Calculated properties

The reaction Ru(EtCp)(NC4H4) → Ru(NC4H4)* + EtCp* (Ru(EtCp)(NC4H4) = (ethylcyclopentadienyl)(pyrrolyl)ruthenium) on Cu2O(100) model of the Cu native oxide, with 5.6 bridging OH sites per nm² (10 Pa gas pressure, 1.43 nm² cell) was studied in transition-state theory on HSE06-D3(BJ)//r2SCAN+rVV10 (remark: r2SCAN+rVV10 missed its lab check on sticking probabilities; with estimated vibrations), where its log k (base 10, k in s⁻¹) for the surface reaction from the adsorbed state at 250 °C equals -23.8. The reaction Mo(CO)6 → MoC6O6(NH2)* (in which the surface's Si-N bond parts, with what it took from the surface in brackets) at a full inhibitor layer of CF3COOH (bound by CF3COOH + NH2* → C2O2F3* + NH3; 3.4 per nm²) on a-Si3N4 with an areal density of 4.3 per nm² for NH2 and 4.3 per nm² for NH (10 Pa gas pressure, 1.16 nm² cell) was studied in transition-state theory on rev-vdW-DF2//r2SCAN+rVV10 (remark: not checked against measurements; its edge-sharing tetrahedra may be unusually reactive; one patch of a glass that a learned potential made; the slab has a lower form; with estimated vibrations), where its log k (base 10, k in s⁻¹) for the surface reaction from the adsorbed state at 250 °C equals -9.5. Within transition-state theory on HSE06-D3(BJ)//r2SCAN+rVV10, the reaction O-[C4H12NSi]* + MoOCl4 → O-MoCl4(O[C4H12NSi])* at a full inhibitor layer of bis(dimethylamino)dimethylsilane (bound by SiMe2(NMe2)2 + H* → SiC4H12N* + C2H7N; 2.1 per nm²) on amorphous SiO2 with 4.1×10¹⁴ OH/cm² (10 Pa gas pressure, 1.45 nm² cell) (remark: not checked against measurements; its electronic state is in doubt; one patch of a glass that a learned potential made; the adsorbed precursor is ionized, so this holds only at about one per cell; the slab has a lower form; with estimated vibrations) is found to have a log k (base 10, k in s⁻¹) for the surface reaction from the adsorbed state at 400 °C of -4.4. The reaction EtSH → C2H5S* + H* (EtSH = ethanethiol) on bare Ru(0001) slab (10 Pa gas pressure, 1.01 nm² cell) was studied in transition-state theory on rev-vdW-DF2//r2SCAN+rVV10 (remark: this method missed its lab check on sticking probabilities), where its log k (base 10, k in s⁻¹) for the surface reaction from the adsorbed state at 250 °C equals 11.0. Within transition-state theory on rev-vdW-DF2//r2SCAN+rVV10, the reaction [C2H3O2]* + AlMe2(OiPr) → Me* + [C2H3O2]AlMe(OiPr)* (AlMe2(OiPr) = isopropoxodimethylaluminium) at a full inhibitor layer of acetic acid (bound by AcOH + OH* → C2H3O2* + H2O; 5.4 per nm²), less one molecule per cell, on amorphous Al2O3 with 7.2 OH per nm² (1.11 nm² cell, gas at 10 Pa) (remark: not checked against measurements; an unconfirmed saddle; one patch of a glass that a learned potential made; the reference layer relaxed to a lower form; the slab has a lower form; with estimated vibrations) is found to have a log k (base 10, k in s⁻¹) for the surface reaction from the adsorbed state at 250 °C of -6.2. The reaction Hf(NMe2)4 → Hf(NMe2)3* + NMe2* (Hf(NMe2)4 = tetrakis(dimethylamido)hafnium) at a full inhibitor layer of 1-octanethiol (bound by OctSH → C8H17S* + ½ H2; 6.1 per nm²), less one molecule per cell, on bare Cu(111) slab (10 Pa gas pressure, 1.48 nm² cell) was studied in transition-state theory on optB88-vdW//r2SCAN+rVV10 (remark: not checked against measurements; a surface atom is drawn up, over an unknown barrier; from a constrained structure, not a true saddle; the inhibitors move aside, over an unknown barrier; with estimated vibrations), where its log k (base 10, k in s⁻¹) for the surface reaction from the adsorbed state at 250 °C equals -57.5. The reaction [C2H3O2]* + MoCl5 → Cl* + [C2H3O2]MoCl4* at a full inhibitor layer of acetic acid (bound by AcOH + OH* → C2H3O2* + H2O; 5.7 per nm²), less one molecule per cell, on native oxide of Co metal (wurtzite CoO(0001) model, 5.7 bridging OH groups per nm²) (10 Pa gas pressure, 1.40 nm² cell) was studied in transition-state theory on optB88-vdW//r2SCAN+rVV10 (remark: not checked against measurements; from a constrained structure, not a true saddle; its electronic state is in doubt; this method nearly closes the oxide's gap; with estimated vibrations), where its log k (base 10, k in s⁻¹) for the surface reaction from the adsorbed state at 400 °C equals 6.5. Within transition-state theory on optB88-vdW//r2SCAN+rVV10, the reaction SiMe3(NEt2) → SiMe3* + NEt2* (SiMe3(NEt2) = (diethylamino)trimethylsilane) on bare Mo(110) (1.12 nm² cell, gas at 10 Pa) (remark: r2SCAN+rVV10 missed its lab check on sticking probabilities; with estimated vibrations) is found to have a log k (base 10, k in s⁻¹) for the surface reaction from the adsorbed state at 250 °C of 4.5. The reaction [C2H3O2]* + Hf(MeCp)2Me(OMe) → Me* + [C2H3O2]Hf(MeCp)2(OMe)* (Hf(MeCp)2Me(OMe) = methoxo(methyl)bis(methylcyclopentadienyl)hafnium) at a full inhibitor layer of acetic acid (bound by AcOH + OH* → C2H3O2* + H2O; 6.7 per nm²), less one molecule per cell, on amorphous HfO2 with 6.7 OH per nm² (1.19 nm² cell, gas at 10 Pa) was studied in transition-state theory on rev-vdW-DF2//r2SCAN+rVV10 (remark: not checked against measurements; one patch of a glass that a learned potential made; with estimated vibrations), where its log k (base 10, k in s⁻¹) for the surface reaction from the adsorbed state at 250 °C equals -7.3. Within transition-state theory on optB88-vdW//r2SCAN+rVV10, the reaction [C7H5O]* + HfCp(NMe2)3 → NMe2* + [C7H5O]Hf(C5H5)(NMe2)2* (HfCp(NMe2)3 = (cyclopentadienyl)tris(dimethylamido)hafnium) at a full inhibitor layer of benzaldehyde (bound by benzaldehyde → C7H5O* + ½ H2; 2.0 per nm²) on bare W(110) slab (10 Pa gas pressure, 1.48 nm² cell) (remark: not checked against measurements; with estimated vibrations) is found to have a log k (base 10, k in s⁻¹) for the surface reaction from the adsorbed state at 250 °C of -7.6. The reaction Si-H* + MoO2Cl2 → Si-MoO2Cl* + HCl on 4H-SiC(0001) slab with every top-layer silicon atom terminated by one hydrogen atom (10 Pa gas pressure, 0.98 nm² cell) was studied in transition-state theory on HSE06-D3(BJ)//r2SCAN+rVV10 (remark: r2SCAN+rVV10 missed its lab check on sticking probabilities; a lower path may exist; on the hexagonally stacked one of this polytype's two terraces; with estimated vibrations), where its log k (base 10, k in s⁻¹) for the surface reaction from the adsorbed state at 250 °C equals -12.4. The reaction N-H* + HfCp(NMe2)3 → N-Hf(C5H5)(NMe2)2* + HNMe2 (HfCp(NMe2)3 = (cyclopentadienyl)tris(dimethylamido)hafnium) on amorphous Si2N2O slab bearing NH2 (1.7 nm⁻²), OH (3.4 nm⁻²) and NH (3.4 nm⁻²) (10 Pa gas pressure, 1.18 nm² cell) was studied in transition-state theory on optB88-vdW//r2SCAN+rVV10 (remark: r2SCAN+rVV10 missed its lab check on sticking probabilities; a lower path may exist; its edge-sharing tetrahedra may be unusually reactive; one patch of a glass that a learned potential made; the slab has a lower form; with estimated vibrations), where its log k (base 10, k in s⁻¹) for the surface reaction from the adsorbed state at 250 °C equals 7.1. The reaction C3H9Si* + H2 → C3H10Si + H* at a full inhibitor layer of (dimethylamino)trimethylsilane (bound by SiMe3(NMe2) + H* → SiC3H9* + C2H7N; 3.0 per nm²) on hydroxylated monoclinic ZrO2(-111), with 4.5 bridging OH per nm² (1.33 nm² cell, gas at 10 Pa) was studied in transition-state theory on ωB97M-V//r2SCAN+rVV10 (remark: r2SCAN+rVV10 missed its lab check on layers' densities and losses; with estimated vibrations), where its log k (base 10, k in s⁻¹) for the surface reaction from the adsorbed state at 250 °C equals -12.0. The reaction aniline → NHPh* + H* (by N-H scission, with the H going to the surface's N) on pristine (100) surface of TiN (10 Pa gas pressure, 1.16 nm² cell) was studied in transition-state theory on optB88-vdW//r2SCAN+rVV10 (remark: r2SCAN+rVV10 missed its lab check on sticking probabilities; with estimated vibrations), where its log k (base 10, k in s⁻¹) for the surface reaction from the adsorbed state at 250 °C equals 5.3. The reaction [C6H6N]* + TiCl4 → Cl* + [C6H6N]TiCl3 at a full inhibitor layer of aniline (bound by aniline + OH* → C6H6N* + H2O; 2.7 per nm²), less one molecule per cell, on amorphous TiO2 with 4.1×10¹⁴ OH/cm² (10 Pa gas pressure, 1.46 nm² cell) was studied in transition-state theory on rev-vdW-DF2//r2SCAN+rVV10 (remark: not checked against measurements; from a constrained structure, not a true saddle; one patch of a glass that a learned potential made; the products lie above the transition state; with estimated vibrations), where its log k (base 10, k in s⁻¹) for the surface reaction from the adsorbed state at 250 °C equals 2.3. Within transition-state theory on ωB97M-V//r2SCAN+rVV10, the reaction BuSH → SBu* + H* (by S-H scission, opening one of the surface's Si-Si bonds; BuSH = butanethiol) on OH/H-terminated Si(100)-(2×1) (one of each per dimer, all OH on the same side of the dimer row) (10 Pa gas pressure, 1.18 nm² cell) (remark: r2SCAN+rVV10 missed its lab check on sticking probabilities; with estimated vibrations) is found to have a log k (base 10, k in s⁻¹) for the surface reaction from the adsorbed state at 250 °C of -5.4.